[RPBE//r2SCAN+rVV10] fluorinated m-ZrO2(-111) with 18.0 F/nm², reaction Zr(NMe2)2* + F* + HNMe2(g) → Zr(NMe2)3* + HF(g) at a top Zr atom (originally bonded to 6 F; already out on the surface, 6.4 Å from its lattice site), on a reconstructed surface, cell area 1.33 nm² (remark: not checked against measurements; includes a rearrangement of the surface; the last uptake includes an O atom's return to its site; the surface has many rebuilt forms, and lower ones may exist; the surface is metastable, as it has a lower form): reaction energy of the ligand's uptake = 0.99 eV
[HSE06-D3(BJ)//r2SCAN+rVV10] alpha-AlF3 (01-12), 6-fold coordinated site, reaction Al* + en(g) → Al(en)* (en = ethylenediamine) at a top Al atom (originally bonded to 6 F), A = 1.92 nm² per surface cell (remark: not checked against measurements): reaction energy of the ligand's uptake = -3.79 eV
[RPBE//r2SCAN+rVV10] amorphous-phase ZrF4, reaction Zr* + pyridine(g) → Zr(py)* (py = pyridine) at a top Zr atom (originally bonded to 6 F), A = 1.39 nm² per surface cell (remark: not checked against measurements; one site of one small amorphous model): reaction energy of the ligand's uptake = -0.42 eV